Computed values

monoclinic ZrO2, V_O-Hf_Zr associate, charge 0, on the O site with 4 Zr at 2.15 to 2.27 Å, atom: Zr with 6 O at 2.05 to 2.26 Å, 2.2 Å from the defect | r2SCAN meta-GGA (remark: the vacancy's electrons may be shared out unevenly) | QTAIM atomic charge of Zr in the ground state: 2.06 e | change in Zr Bader charge relative to the perfect crystal: -0.60 e
RhAl (Pm-3m), vacancy-assisted zirconium migration, substituting for Al, as a complex with a vacant Al site | r2SCAN meta-GGA | Q_Bader(Zr), lowest-energy state: 1.69 e | m_Zr, lowest-energy state: 0 Bohr magnetons | defect relaxation volume in the ground state: 3.4 Å³ | shortest Zr–Rh interatomic distance in the most stable configuration: 2.63 Å | shortest Zr–Al interatomic distance in the most stable configuration: 3.00 Å